| Crystal | Symmetry | Method | Cell volume per atom [Å^3/atom] |
|---|---|---|---|
| Ba2Ni2Si | R-3m, #166 | r2SCAN+rVV10 | 26.6 |
| ScFe10Si2 | Immm, #71 | r2SCAN | 12.5 |
| Y2NiIn8 | P4/mmm, #123 | r2SCAN | 23.0 |
| Ti3Si | Cmcm, #63 | r2SCAN | 16.2 |